Y2Co2Zn3 (C2/m, No. 12) / r²SCAN with spin–orbit coupling / orbital moments (spins along [1 0 −0.89], Y) -0.008 μB / orbital moments (spins along [1 0 −0.89], Co) 0.073 μB / orbital moments (spins along b, Y) -0.006 μB
Nb3MnRu4 (Pmmm, No. 47) / r²SCAN with spin–orbit coupling / orbital moments (spins along a, Mn) 0.017 μB / orbital moments (spins along b, Mn) 0.016 μB
RaLaMgRuO6 (I-4, No. 82) / r²SCAN with spin–orbit coupling / orbital moments (spins along [1 −0.79 0], Ru) -0.008 μB / orbital moments (spins along c, Ru) -0.005 μB
FeRh3Pt12 (P4/mmm, No. 123) / r²SCAN with spin–orbit coupling / orbital moments (spins along c, Fe) 0.088 μB / orbital moments (spins along [110], Fe) 0.088 μB
6H-perovskite NaBa3Ir2O9 / r²SCAN with spin–orbit coupling / orbital moments (spins along c, Ir) -0.011 μB / orbital moments (spins along a, Ir) 0.073 μB
MnMoF6 (P-1, No. 2) / r²SCAN with spin–orbit coupling / orbital moments (spins along [1 −0.69 −0.30], Mn) 0.003 μB / orbital moments (spins along [1 −0.69 −0.30], Mo) -0.145 μB / orbital moments (spins along [0.38 −0.03 1], Mn) 0.001 μB / orbital moments (spins along [0.38 −0.03 1], Mo) -0.140 μB
Y2CoRhB2N2 (P-4m2) / r²SCAN with spin–orbit coupling / orbital moments (spins along c, Co) 0.010 μB
YCrIn5 (P4/mmm) / r²SCAN with spin–orbit coupling / orbital moments (spins along c, Y) -0.005 μB / orbital moments (spins along a, Y) -0.005 μB
FeZrSbO6 (P312, No. 149) / r²SCAN with spin–orbit coupling / orbital moments (spins along c, Fe) 0.015 μB / orbital moments (spins along [1 −1 0], Fe) 0.015 μB
Zr2FePt9 (P4/mmm) / r²SCAN with spin–orbit coupling / orbital moments (spins along a, Fe) 0.049 μB / orbital moments (spins along c, Fe) 0.055 μB
Mn2TaAl (P4/mmm, No. 123) / r²SCAN with spin–orbit coupling / orbital moments (spins along c, Mn) 0.009 μB / orbital moments (spins along c, Ta) -0.034 μB / orbital moments (spins along a, Mn) 0.014 μB
FePd (Pmma) / r²SCAN with spin–orbit coupling / orbital moments (spins along c, Fe) 0.073 μB / orbital moments (spins along c, Pd) 0.035 μB / orbital moments (spins along a, Fe) 0.066 μB / orbital moments (spins along a, Pd) 0.036 μB
Zr2Co2Zn3 (C2/m, No. 12) / r²SCAN with spin–orbit coupling / orbital moments (spins along [1 0 −0.53], Zr) 0.003 μB / orbital moments (spins along [1 0 −0.53], Co) 0.061 μB / orbital moments (spins along b, Zr) -0.005 μB
Rh2VGe (I4/mmm, No. 139) / r²SCAN with spin–orbit coupling / orbital moments (spins along c, Rh) 0.002 μB / orbital moments (spins along [1 −1 0], Rh) -0.001 μB / orbital moments (spins along [1 −1 0], V) 0.008 μB
Ca2Mn(BO3)2 (C2/m, No. 12) / r²SCAN with spin–orbit coupling / orbital moments (spins along [0.65 −0.02 1], Mn) 0.002 μB / orbital moments (spins along [−0.61 1 0.79], Mn) 0.002 μB
LaMnNiP2 (I-4m2, No. 119) / r²SCAN with spin–orbit coupling / orbital moments (spins along c, La) -0.014 μB / orbital moments (spins along c, Mn) 0.001 μB / orbital moments (spins along a, La) -0.006 μB / orbital moments (spins along a, Mn) 0.014 μB